Task: estimate the HSE06+D3 result for ordered ZnTe$_{0.25}$Se$_{0.75}$ (space group No. 25).
Answer: net magnetic moment 0.0 μB per atom

Task: estimate the r2SCAN result for Ca3Rh7B2 (space group R-3m).
Answer: net magnetic moment 0.0 μB per atom

Task: estimate the r2SCAN0 result for VZr$_7$Sr$_8$O$_{24}$ (space group No. 2) (remark: the magnetic order is undecided).
Answer: net magnetic moment 0.0 μB per atom

Task: estimate the r2SCAN result for Y$_2$NS (space group No. 166).
Answer: net magnetic moment 0.0 μB per atom

Q: What does r2SCAN give for Ru$_2$GdB$_2$ (space group No. 70) (remark: the magnetic order is undecided)?
A: The net magnetic moment is 1.4 μB per atom.

Task: estimate the r2SCAN result for Ca3Se2S (space group Immm).
Answer: net magnetic moment 0.0 μB per atom

Task: estimate the r2SCAN result for TaZr$_5$N$_6$ (space group No. 12).
Answer: net magnetic moment 0.0 μB per atom

Task: estimate the r2SCAN result for CdMgTeSe (space group No. 160).
Answer: net magnetic moment 0.0 μB per atom

Q: What does r2SCAN give for AuCdSb (space group F-43m)?
A: The net magnetic moment is 0.0 μB per atom.

Q: What does r2SCAN+rVV10 give for GaSiO$_3$ (space group No. 1)?
A: The net magnetic moment is 0.0 μB per atom.

Task: estimate the r2SCAN result for Sn$_{15}$Pt$_{16}$Mg$_{32}$Li (space group No. 42).
Answer: net magnetic moment 0.0 μB per atom

Q: What does r2SCAN+D4 give for TiPt$_3$C$_{32}$S$_{16}$F$_{48}$ (space group No. 2)?
A: The net magnetic moment is 0.0 μB per atom.

Q: What does optB86b-vdW give for ZrS$_3$ (space group No. 11)?
A: The net magnetic moment is 0.0 μB per atom.

Q: What does r2SCAN give for AgKTe (space group No. 129)?
A: The net magnetic moment is 0.0 μB per atom.

Q: What does r2SCAN give for ZnGdCsTe$_3$ (space group No. 63)?
A: The net magnetic moment is 0.0 μB per atom.

Task: estimate the r2SCAN+rVV10 result for GeTaTe$_6$ (space group No. 12).
Answer: net magnetic moment 0.0 μB per atom

Task: estimate the r2SCAN result for Ti16C5N3 (space group Cm).
Answer: net magnetic moment 0.0 μB per atom

Q: What does r2SCAN give for Pb$_4$Au (space group No. 68)?
A: The net magnetic moment is 0.0 μB per atom.

Task: estimate the HSE06+D3 result for ZrS$_2$ (space group No. 164).
Answer: net magnetic moment 0.0 μB per atom

Q: What does r2SCAN give for Al$_4$MnGd (space group No. 63)?
A: The net magnetic moment is 0.0 μB per atom.

Q: What does r2SCAN give for Ni$_{16}$Sc$_6$Ge$_7$ (space group No. 225) (remark: the magnetic order is undecided)?
A: The net magnetic moment is 0.0 μB per atom.

Task: estimate the PBEsol result for Ta$_5$Ge$_3$ (space group No. 140).
Answer: net magnetic moment 0.0 μB per atom

Task: estimate the r2SCAN+rVV10 result for Gd$_2$Te$_5$ (space group No. 63) (remark: the magnetic order is undecided).
Answer: net magnetic moment 0.0 μB per atom

Q: What does r2SCAN give for Ti$_5$Si$_4$ (space group No. 92)?
A: The net magnetic moment is 0.0 μB per atom.